Calculated properties

- trigonal SnSe (space group P-3m1, trigonal), treated as non-magnetic: GGA-PBE E_f -0.39 eV per atom [observed: SnSe (Pnma): formation enthalpy = -21.5 kcal/mol (298 K)]
- triclinic CrVO2F4 (space group P1, triclinic): r2SCAN+rVV10 volume 11.3 Å^3/atom
- cubic CsScSiO4 (space group F-43m, cubic): DD-r2SCANH with spin-orbit coupling calculated energy gap 7.96 eV
- Sc2VIr5B2 (space group P4/mbm): GGA-PBE calculated density 13.70 g/cm^3, energy above the convex hull of competing phases 22 meV atom⁻¹, cohesive energy Ec 7.04 eV per atom, Fermi-level density of states 0.47 per eV per atom